Y<sub>2</sub>Ir<sub>3</sub>Si in R-3m, #166 was studied in r²SCAN, where its mean Bader charge (Y) equals 1.68 e, its mean Bader charge (Ir) equals -1.30 e and its mean Bader charge (Si) equals 0.55 e.
Within r²SCAN, Zr<sub>2</sub>Ru<sub>5</sub>GeB<sub>2</sub> in P4/mbm, #127 is found to have a states at the Fermi level of 0.34 per eV per atom.